Calculated properties

* gaseous CFI, name: fluoroiodomethylene: G0W0@ωB97X-D3(BJ)//ωB97X-D3(BJ) binding energy of occupied level 1 (counted from the highest, with levels of like energy grouped) 9.9 eV, binding energy of occupied level 2 (counted from the highest, with levels of like energy grouped) 10.7 eV, binding energy of occupied level 3 (counted from the highest, with levels of like energy grouped) 10.7 eV, binding energy of occupied level 4 (counted from the highest, with levels of like energy grouped) 15.7 eV, binding energy of occupied level 5 (counted from the highest, with levels of like energy grouped) 18.3 eV